Calculations on a (100)-oriented WRuO<sub>5</sub> surface (space group Pmma) (film 3.8 angstroms in thickness) with DFT (PBEsol) yield a calculated energy band gap of 0.00 eV.
Calculations on ordered Cu<sub>2</sub>GeSe<sub>0.5</sub>S<sub>0.5</sub>Te<sub>2</sub> (space group Cm) with hybrid DFT (HSE06) yield a calculated energy band gap of 0.00 eV.